We ran r2SCAN+rVV10 on Rb2KZnCl5 (space group I4/mcm) and found that its average QTAIM atomic volume of Rb is 26.0 Å^3, its average QTAIM atomic volume of K is 23.8 Å^3, its average QTAIM atomic volume of Zn is 12.2 Å^3 and its average QTAIM atomic volume of Cl is 34.0 Å^3.
We ran r2SCAN+rVV10 on C4H12F6N2Si (space group C2/c) and found that its average QTAIM atomic volume of N is 10.5 Å^3, its average QTAIM atomic volume of H is 4.7 Å^3, its average QTAIM atomic volume of Si is 2.3 Å^3, its average QTAIM atomic volume of C is 7.8 Å^3 and its average QTAIM atomic volume of F is 14.9 Å^3.
We ran r2SCAN+U on CaAg2NiF6 (space group Pmmn) and found that its rate of change of the band gap with pressure is -29.3 meV/GPa, its theoretical ∂Eg/∂(ln V) is 1.85 eV, its theoretical logarithmic volume derivative of the minimum direct bandgap is 1.89 eV, its logarithmic volume derivative of the magnetic moment is -0.02 and its modulus of hydrostatic compression is 63.0 GPa.
When Ti5TaRu6 (space group Immm) is calculated with r2SCAN meta-GGA, the abs. cross section per particle volume (small sphere in water, 400–700 nm) is 6.3 μm²/μm³ and the abs. cross section per particle volume (small sphere in water, 700–1350 nm) is 3.4 μm²/μm³.
When Cs4HClF2 (space group P2/m) is calculated with r2SCAN+rVV10 shifted to the HSE06 gap, the refractive index in the long-wavelength limit is 1.60, the electronic contribution to the dielectric constant is 2.55, the refractive index at 589 nm is 1.62, the long-wavelength birefringence is 0.011, the refractive-index anisotropy at 589 nm is 0.012 and the Abbe coefficient is 36.
We ran r2SCAN+U on Li4Cu3MnO8 (space group R-3m) and found that its Mn–O nearest-neighbor distance is 1.91 angstrom, its Cu–O nearest-neighbor distance is 1.96 angstrom and its Li–O nearest-neighbor distance is 2.06 angstrom.
We ran r2SCAN meta-GGA on Ag2MgGeS4 (space group I-4) and found that its electron occupation of the 4d subshell per silver atom is 9.8, its silver 4d band centre (filled states only, valence band top at zero) is -2.77 eV, its electron occupation of the 4s subshell per germanium atom is 1.2, its germanium 4s band centre (filled states only, valence band top at zero) is -10.36 eV, its electron occupation of the 4p subshell per germanium atom is 2.2 and its electron occupation of the 3p subshell per sulfur atom is 4.9.
We ran r2SCAN meta-GGA on YIn2Sn (space group I-4m2) and found that its theoretical energy gap including spin-orbit interaction is 0.00 eV.
We ran r2SCAN meta-GGA on Y5Al2 (space group Ibam) and found that its electric field gradient Vzz at Al is 0.67 ×10²¹ V/m², its Al quadrupolar asymmetry parameter ηQ is 0.48, its magnitude of CQ(Al) is 2.39 MHz and its highest nuclear quadrupole resonance frequency of aluminum is 0.689 MHz.
When CsKMnI4 (space group P2_1/m) is calculated with HSE06 hybrid DFT, the theoretical smallest valence-to-conduction band separation at the same k-point is 4.47 eV and the theoretical energy gap including spin-orbit interaction is 4.28 eV.
When Sr6Ag5Zn (space group Cmmm) is calculated with r2SCAN meta-GGA, the Drude plasma frequency is 4.71 eV, the rms band velocity at the Fermi level is 5.56 ×10⁵ m/s, the ρ0λ product is 13.3 ×10⁻¹⁶ Ω m², the smallest intraband plasma frequency is 4.63 eV, the largest principal plasma frequency is 4.79 eV and the product of resistivity and electron mean free path along the most favourable axis is 12.9 ×10⁻¹⁶ Ω m².
When C3H4FeO5 (space group Pc) is calculated with r2SCAN+U+rVV10, the H–O nearest-neighbor distance is 0.97 angstrom, the H–C nearest-neighbor distance is 1.09 angstrom, the C–O nearest-neighbor distance is 1.24 angstrom and the Fe–O nearest-neighbor distance is 2.10 angstrom.
When Sc2HfCu4Ge4 (space group Immm) is calculated with r2SCAN meta-GGA, the real permittivity ε′ at 633 nm is 9.6 and the ε″(633 nm) is 19.
When Cs3Tm3PuS8 (space group R-3m) is calculated with r2SCAN+rVV10, the electron DOS effective mass is 6.0 m_e, the conduction band effective density of states Nc at 300 K is 3.7e+20 per cm³, the ΔE to next CB (same spin) is 0.09 eV, the energy separation to the opposite-spin conduction band minimum is 1.15 eV, the mh* is 1.9 m_e and the mdh* is 1.9 m_e.
When Cr4Mn2Al3C3 (space group C2/c) is calculated with r2SCAN meta-GGA, the cell volume per atom is 11.4 Å³ per atom.
We ran r2SCAN meta-GGA on FeRhSi (space group P4/nmm) and found that its abs. cross section per particle volume (small sphere in water, 400–700 nm) is 12 μm²/μm³ and its abs. cross section per particle volume (small sphere in water, 700–1350 nm) is 3.3 μm²/μm³.
When NiPt5Cu6 (space group Immm) is calculated with r2SCAN meta-GGA, the magnitude of the spin contribution to the nickel magnetic moment in the presence of SOC is 0.75 μ_B and the spin contribution to the total magnetic moment with SOC is 1.04 μB per formula unit.
When VRh5Zn4 (space group P4/mmm) is calculated with r2SCAN meta-GGA, the interband imaginary permittivity ε″ at 3 eV is 17 and the interband imaginary permittivity ε″ at 5 eV is 5.8.
We ran r2SCAN+rVV10 on Ca2MgSb2 (space group P2_1/c) and found that its mean Bader charge on calcium atoms is 1.42 e, its mean Bader charge on magnesium atoms is 1.53 e and its mean Bader charge on antimony atoms is -2.18 e.
We ran r2SCAN meta-GGA on Zr5NbRu6 (space group Immm) and found that its elastic tensor component C44 is 70.0 GPa, its elastic tensor component C55 is 113 GPa and its elastic tensor component C66 is 69.2 GPa.
We ran r2SCAN meta-GGA on Sc3PdC4 (space group Immm) and found that its electron occupation of the 3d subshell per scandium atom is 1.8, its Sc 3d-band center vs. EF (occupied states) is -3.15 eV, its electron occupation of the 4d subshell per palladium atom is 8.8, its Pd 4d-band center vs. EF (occupied states) is -4.60 eV, its electron occupation of the 2p subshell per carbon atom is 3.3 and its C 2p-band center vs. EF (occupied states) is -4.66 eV.
We ran r2SCAN meta-GGA on AgAsOF4 (space group P2_1/c) and found that its electric field gradient Vzz at O is -14.0 ×10²¹ V/m², its O quadrupolar asymmetry parameter ηQ is 0.65, its magnitude of CQ(O) is 8.69 MHz and its highest nuclear quadrupole resonance frequency of oxygen is 2.44 MHz.
When YbMg2Sb2 (space group P-3m1) is calculated with r2SCAN+rVV10, the mean Bader charge on ytterbium atoms is 1.40 e, the mean Bader charge on magnesium atoms is 1.56 e and the mean Bader charge on antimony atoms is -2.26 e.
We ran r2SCAN+rVV10 on C9H12N2O4 (space group P21) and found that its hull distance is 333 meV atom⁻¹, its energy of cohesion is 4.62 eV atom⁻¹ and its volumetric mass density is 1.52 g/cm^3.
We ran r2SCAN meta-GGA on PdAs (space group Pnma) and found that its PDOS(EF) of palladium 4d orbitals per eV per atom of Pd is 0.30, its PDOS(EF) of arsenic 4s orbitals per eV per atom of As is 0.080 and its PDOS(EF) of arsenic 4p orbitals per eV per atom of As is 0.47.
When Au2CuGa (space group Amm2) is calculated with r2SCAN meta-GGA, the cell volume per atom is 15.5 Å³ per atom.
We ran r2SCAN meta-GGA on HfCoRu2B (space group P4/mmm) and found that its mean Bader charge on hafnium atoms is 1.77 e, its mean Bader charge on cobalt atoms is -0.11 e, its mean Bader charge on ruthenium atoms is -0.65 e and its mean Bader charge on boron atoms is -0.36 e.
We ran r2SCAN meta-GGA on Sm2CF2 (space group P-3m1) and found that its electron occupation of the 5d subshell per samarium atom is 1.6, its samarium 5d band centre (filled states only, valence band top at zero) is -2.66 eV, its electron occupation of the 2p subshell per carbon atom is 3.4, its carbon 2p band centre (filled states only, valence band top at zero) is -0.51 eV, its electron occupation of the 2p subshell per fluorine atom is 5.5 and its fluorine 2p band centre (filled states only, valence band top at zero) is -6.46 eV.
We ran r2SCAN meta-GGA on Ca2Rh2As (space group Fdd2) and found that its CIE 1976 lightness is 72, its a* value is 2, its CIELAB b* (+ yellow, − blue) is -1 and its chroma C* is 2.
We ran r2SCAN meta-GGA on Zr6PtBi2 (space group P-62m) and found that its CIE 1976 lightness is 78, its a* value is 0.00, its CIELAB b* (+ yellow, − blue) is 5 and its chroma C* is 5.
When LiNbOsAl (space group F-43m) is calculated with r2SCAN meta-GGA, the Drude plasma frequency is 4.88 eV, the rms band velocity at the Fermi level is 4.47 ×10⁵ m/s and the ρ0λ product is 9.49 ×10⁻¹⁶ Ω m².
When La2CoSe (space group Cmcm) is calculated with r2SCAN+rVV10, the heat of formation is -1.07 eV atom⁻¹.